Calculated properties

Formula; Symmetry; Theory; Calculated direct gap E_g^dir [eV]; Calculated band gap including spin-orbit coupling [eV]
MoCoRa₂O₆; Fm3̄m; r2SCAN+U; 2.37; 2.36